First-principles data

Calculations on trigonal Cl₂HfO₆P₂ in P3̄m1 with r2SCAN+rVV10 yield a minimum phosphorus–oxygen bond distance d_min of 1.52 Å, a minimum phosphorus–chlorine bond distance d_min of 2.00 Å and a minimum hafnium–oxygen bond distance d_min of 2.06 Å.
With r²SCAN, we obtain for orthorhombic Fe₆GaTi in Cmmm a mean imaginary dielectric constant ε₂ due to interband transitions at wavelengths of 800 to 2500 nm of 45.
Calculations on monoclinic Cl₉Rb₃TlV₂ in C2/m with r2SCAN+U+rVV10 yield an electron effective mass of 42.00 mₑ.
With r²SCAN, we obtain for hexagonal FeHf₃Sn₂Zr₃ in P6̄2m a net magnetic moment μ of 0.0 μB per atom.